First-principles data

## CH3CH2OH* → CH2CH2OH* + H* on Ru(0001) at a p-cymene precoverage of 0.6 nm⁻², 1.59 nm² cell, cymene: p-cymene
RPBE//rev-vdW-DF2 results
remark: the clean surface's cell may differ in width
ΔΔE_TS (covered − clean, each vs. gas phase): 0.13 eV

## surface reaction (CH3)2NNH2* → CH3N(CH2)NH2* + H* over Rh(111) at a Me-amd coverage of 2.5 per nm², 1.57 nm² cell, Me-amd: N,N'-dimethylacetamidinate
r2SCAN+rVV10//rev-vdW-DF2 results
remark: the same calculation in rev-vdW-DF2 missed its lab check on clean surfaces' barriers; the slab's lower magnetic state isn't used; the clean surface's cell may differ in width
ΔΔE_TS (covered − clean, each vs. gas phase): 0.62 eV